Calculated properties

| compound | space group | case | theory | remark | result |
|---|---|---|---|---|---|
| MoOCl₃ on Mo(110) with 5.3 preadsorbed O atoms per nm² | - | simulation cell of 1.12 nm² in the surface plane | RPBE//rev-vdW-DF2 | the same calculation in rev-vdW-DF2 missed its lab check on clean surfaces; it may split as it lands; an adsorbed state may be short-lived | weakening of adsorption relative to the clean surface (positive if weaker) 1.15 eV |
| amorphous SiO2 with 4.1 OH per nm² | - | reaction O-H* + Ru(EtCp)2 → O-Ru(EtCp)* + EtCpH (Ru(EtCp)2 = bis(ethylcyclopentadienyl)ruthenium) at a full inhibitor layer of CF3COOH (bound by CF3COOH + OH* → C2O2F3* + H2O; 3.4 per nm²), less one molecule per cell,, 1.45 nm² cell | HSE06-D3(BJ)//r2SCAN+rVV10 | not checked against measurements; an unconfirmed saddle; one patch of a glass that a learned potential made; the slab has a lower form | saddle-point energy relative to the isolated reactants 2.11 eV; activation barrier from the adsorbed state 2.90 eV |
| Ga₀.₇₅Sc₀.₂₅N (wurtzite), B content 2.08% of cation sites | - | σ = 0, single SQS configuration, Ga₃₅Sc₁₂BN₄₈ | r2SCAN+rVV10 | this method missed its lab check | high-frequency relative permittivity ε∞ perpendicular to c 5.70; out-of-plane optical dielectric constant (parallel to c) 5.86 |
| reaction CH₃C(O)NCH₂* + O* → CH₃C(O)NCH* + OH* on the Co(0001) surface | - | - | rev-vdW-DF2 | - | transition-state C–H bond length for the bond being broken 1.46 Å; forming H-O bond distance at the TS 1.24 Å; abs(ν_imag) at the TS, rigid slab 1500 cm^-1; transition-state net Bader charge of the adsorbate -1.48 e; zero-point energy correction to the forward activation energy -0.15 eV |
| clean (0001) facet of α-phase Al₂O₃ | - | ordered monolayer of the phosphonic acid C6H7O3P (R-PO(OH)2 → RPO3H* + H*, R = phenyl, H* on a surface anion), coverage 5.11 molecules nm⁻², 2 per surface cell | BEEF-vdW on rev-vdW-DF2 geometries | not checked against measurements; protons moved, so the layer isn't quite the equation's product; includes a rearrangement of the surface | reaction energy per molecule relative to the uncoated surface and gas-phase molecules (negative = favorable) -2.88 eV |
| antipolar orthorhombic (Pbca) ZrO2 with Ge on 6.25% of the cation sites, with the dopants filling adjacent cation planes in turn, normal to the polar phase's b axis | - | stress-free, Zr30Ge2O64 cell | r2SCAN+rVV10 | - | cell volume normalised by the number of cation sites 33.28 Å3 |
| SiMe3Cl adsorbed on W(110), with half a layer of O in threefold hollows (2×1) | - | coverage 0.88 per nm², intact | vdW-DF2 | not checked against measurements; at best metastable, as a reacted form is lower in r2SCAN+rVV10 | adsorption energy, defined as E(adsorbate/surface) − E(surface) − E(free adsorbate) -0.49 eV |
| monoclinic HfO2 | P21/c | vacancy of Hf next to a vacancy of O, charge -1, spin 1/2, on the O site with 3 Hf at a mean 2.08 Å, about C1 symmetry, nucleus: O with 4 Hf at 2.14 to 2.26 Å, 2.74 Å from the atom with the most spin | r2SCAN on HSE06 geometries | this charge is never the stable one; in a test radical the isotropic part was over 25% off the all-electron value | isotropic hyperfine interaction with the oxygen-17 nucleus -6.26 MHz; uniaxial hyperfine constant b of the oxygen-17 nucleus (A∥ = a + 2b) -3.91 MHz |
| gaseous Co(C13H14) (C13H14 has SMILES c1c[cH-]c(CCCc2ccc[cH-]2)c1) | - | from the crystal with space group Pc, 2 formula units per primitive cell | r2SCAN on an unrelaxed geometry taken from a crystal | - | energy of the S = 3/2 state relative to the S = 1/2 state 124 kJ/mol; energy of the S = 5/2 state relative to the S = 1/2 state 556 kJ/mol |
| a-Si₃N₄ with 4.3 NH₂/nm² and 4.3 NH/nm² | - | MoO2Cl2 adsorbed on a full inhibitor layer of butyltrihydroxysilane (bound by Si(nBu)(OH)3 + NH2* → SiC4H11O3* + NH3; 3.4 per nm²), lateral cell area: 1.16 nm² | transition-state theory on r2SCAN+rVV10 | not checked against measurements; one patch of a glass that a learned potential made; the slab has a lower form; with estimated vibrations | base-10 logarithm of the rate constant for desorption of the intact molecule in s⁻¹ at 250 °C 12.3 |
| wurtzite GaN | P6₃mc, No. 186 | V_Ga-V_N complex, charge -2, atom: Ga with 4 N at 1.86 to 1.99 Å, 3.1 Å from the defect | r2SCAN ΔSCF | such values missed their lab check, which had only other elements | ΔEB(Ga 2p) relative to the perfect crystal -1.12 eV; initial-state contribution to the Ga 2p core-level shift relative to the perfect crystal -1.11 eV; final-state contribution to the Ga 2p core-level shift relative to the perfect crystal -0.01 eV |
| the gas-phase reaction TiCp(NMe2)3 + H2O → Ti(NMe2)3(OH) + CpH | - | - | ωB97M-V//PBE0-D3(BJ) | not checked against measurements; the barrier from the reactants' complex may be much higher | ΔH‡ (298 K), one step, relative to separated reactants 89.7 kJ mol⁻¹; ΔG^‡ at 298 K, 1 bar for one step, referenced to isolated reactants 135 kJ mol⁻¹; ΔG^‡ at 500 K, 1 bar for one step, referenced to isolated reactants 166 kJ mol⁻¹; ΔG^‡ at 700 K, 1 bar for one step, referenced to isolated reactants 197 kJ mol⁻¹ |